DFT results

Calculations on CuCoMn3Zr (space group R3m, #160) with SevenNet-l3i5 (machine-learned potential) yield a V/N of 13 Å3/atom. Calculations on L12 Au3Ni with EAM (force field) yield a V/N of 16 Å3/atom.